First-principles data

Task: estimate the r2SCAN meta-GGA result for the zirconium–hafnium complex (Zr_Si–Hf_Si) in α-quartz SiO2 (P3221, #154) (in its lowest form at each charge) (remark: depends on the cell's size; not checked against measurements).
Answer: trace of the relaxation volume tensor for q = +1, EF at the VBM 19.2 Å³ and relaxation volume in charge state +1 with the Fermi level at the conduction band minimum 34.1 Å³

Task: estimate the DD-r²SCAN result for In on Hf's site next to N on O's site in monoclinic HfO2 (P21/c) (in its lowest form at each charge) (remark: not checked against measurements).
Answer: trace of the relaxation volume tensor for q = +4, EF at the VBM 12.4 Å³, relaxation volume in charge state +4 with the Fermi level at the conduction band minimum 17.4 Å³, slope of defect formation energy vs. (001) biaxial tensile strain, charge state +4, Fermi level at VBM -101 meV/% and strain derivative of the defect formation energy under uniaxial tension along [100], charge state +4, Fermi level at the VBM -2 meV/%

Task: estimate the r2SCAN meta-GGA result for the carbon–gold complex (C_i–Au_Si) in diamond cubic Si (in its lowest form at each charge) (remark: the spin is unsure).
Answer: defect relaxation volume for q = 0 6.7 Å³, biaxial strain coefficient of the defect formation energy ((001) plane, tensile positive), lowest value over all orientations, charge state 0 -132 meV/%, (dE_f/dε_∥)_max over orientations, (001) biaxial strain, tension positive, q = 0 109 meV/%, strain sensitivity of the defect formation energy under [110] uniaxial tensile stress, signed minimum over orientations (q = 0) -106 meV/% and strain sensitivity of the defect formation energy under [110] uniaxial tensile stress, signed maximum over orientations (q = 0) 100 meV/%

Task: estimate the DD-r²SCAN result for the sulfur–calcium complex (S_N–Ca_Ga) in wurtzite GaN (in its lowest form at each charge) (remark: not checked against measurements).
Answer: trace of the relaxation volume tensor for q = +1, EF at the VBM 22.6 Å³, relaxation volume in charge state +1 with the Fermi level at the conduction band minimum 28.6 Å³, slope of defect formation energy vs. (001) biaxial tensile strain, charge state +1, Fermi level at VBM -563 meV/%, dE_f/dε for uniaxial stress ∥ [100] (ε > 0 in tension, q = +1, EF = E_VBM, min. over orientations) -192 meV/% and formation energy change per unit tensile strain under [100] uniaxial stress, highest value over orientations, q = +1, EF at the valence band maximum -185 meV/%

Task: estimate the DD-r²SCAN result for the yttrium–magnesium complex (Y_Al–Mg_Al) in α-Al2O3 (R-3c, #167) (in its lowest form at each charge) (remark: not checked against measurements).
Answer: trace of the relaxation volume tensor for q = +1, EF at the VBM 19.2 Å³ and relaxation volume in charge state +1 with the Fermi level at the conduction band minimum 27.2 Å³

Task: estimate the HSE06 hybrid DFT result for the tantalum–nitrogen complex (Ta_Hf–N_O) in ordered Hf0.5Zr0.5O2 (Pc, #7) (an ordered alloy, in its lowest form at each charge) (remark: not checked against measurements).
Answer: trace of the relaxation volume tensor for q = -2, EF at the VBM 5.0 Å³, relaxation volume in charge state -2 with the Fermi level at the conduction band minimum 1.5 Å³, slope of defect formation energy vs. (001) biaxial tensile strain, charge state -2, Fermi level at VBM -64 meV/% and strain derivative of the defect formation energy under uniaxial tension along [100], charge state -2, Fermi level at the VBM 19 meV/%

Task: estimate the r2SCAN meta-GGA result for the fluorine–carbon complex (F_i–C_i) in 4H-SiC (P63mc, #186) (in its lowest form at each charge) (remark: not checked against measurements).
Answer: trace of the relaxation volume tensor for q = -3, EF at the VBM 20.7 Å³, relaxation volume in charge state -3 with the Fermi level at the conduction band minimum 19.6 Å³, slope of defect formation energy vs. (001) biaxial tensile strain, charge state -3, Fermi level at VBM -490 meV/%, dE_f/dε for uniaxial stress ∥ [100] (ε > 0 in tension, q = -3, EF = E_VBM, min. over orientations) -279 meV/% and formation energy change per unit tensile strain under [100] uniaxial stress, highest value over orientations, q = -3, EF at the valence band maximum -30 meV/%

Q: What does r2SCAN meta-GGA give for an argon interstitial defect (Ar_i) in argutite (GeO2) (in the lowest form on its migration path) (remark: not checked against measurements)?
A: The defect relaxation volume for q = 0 is 22.7 Å³.

Q: What does HSE06 hybrid DFT give for the calcium–carbon complex (Ca_Al–C_N) in wurtzite AlN (in its lowest form at each charge) (remark: not checked against measurements)?
A: The trace of the relaxation volume tensor for q = -1, EF at the VBM is 15.9 Å³, the relaxation volume in charge state -1 with the Fermi level at the conduction band minimum is 8.9 Å³, the slope of defect formation energy vs. (001) biaxial tensile strain, charge state -1, Fermi level at VBM is -515 meV/% and the strain derivative of the defect formation energy under uniaxial tension along [100], charge state -1, Fermi level at the VBM is -183 meV/%.

Task: estimate the HSEsol result for the lithium–beryllium complex (Li_i–Be_Ga) in beta-Ga2O3 (C2/m, #12) (in its lowest form at each charge) (remark: not checked against measurements).
Answer: defect relaxation volume for q = 0 1.1 Å³, formation energy sensitivity to equibiaxial tensile strain in the (001) plane for the defect with charge 0, ∂E_form/∂ε 0 meV/% and dE_f/dε (uniaxial stress ∥ [100], tensile ε > 0, q = 0) -90 meV/%